With DFT (r2SCAN), we obtain for Ge on Si's site near the interface of SiO2 on Si0.5Ge0.5(001) strained to Si (d = 2.2 Å from interface 1 into a-SiO2, local coordination 4 × O) (remark: one site in one model; shallow levels aren't counted) a stable charge across the gap of Si0.5Ge0.5 of 0.00 e.